DFT results

RPBE gives diffusion of bismuth along the Σ3 (111)[1-10] symmetrical tilt grain boundary in face-centered cubic copper (remark: the same calculation in r2SCAN missed its lab check) a migration energy of the Bi–vacancy pair on Cu sites along [1-10] of 0.75 eV and a migration energy of the Bi–vacancy pair on Cu sites along [11-2] of 0.75 eV.